Calculated properties

| Formula | System | Functional | Remark | E$_{ads}$ − E$_{ads}$(clean surface), positive if weaker [eV] |
|---|---|---|---|---|
| SiHCl$_{3}$ adsorbed on the Si-terminated TaSi$_{2}$(10$\bar{1}$2) surface pre-covered by 7.9 Cl nm⁻² | supercell area of 1.53 nm² | rev-vdW-DF2 | this method missed its lab check on clean surfaces; the surface itself rearranges; the layer rearranges into a lower form than its reference; an adsorbed state may be short-lived; may include a further rebuilding of the surface; the clean surface was searched harder than the layer | 0.11 |